* h-BN [P63/mmc], Al on B's site, at the measured lattice, charge -1, spin 1/2, about Cs symmetry, nucleus: B with 3 N at 1.49 to 1.50 Å, with the most spin: HSE06 (remark: this charge is never the stable one; in a test radical the isotropic part was over 25% off the all-electron value) ¹¹B Fermi contact term A_iso 48.7 MHz, dipolar hyperfine coupling T of ¹¹B (A∥ = a_iso + 2T) 20.7 MHz